Simulation summary

galaxite (MnAl2O4) by PBEsol+U+V (U and V by linear response) => DFT+U+V bandgap E_g (PBEsol functional) 3.69 eV
monoclinic CoCrO(PO4) (space group C2/c), element: Cr by PBEsol+U+V (U and V by linear response) => DFT+U+V bandgap E_g (PBEsol functional) 3.56 eV
trigonal Ni2P2O7 (space group P-31m), element: Ni by PBEsol+U+V (U and V by linear response) => DFT+U+V bandgap E_g (PBEsol functional) 4.94 eV
Sr3Cu2Fe2O5S2 (space group I4/mmm), element: Fe by PBEsol+U+V (U and V by linear response) => DFT+U+V bandgap E_g (PBEsol functional) 1.54 eV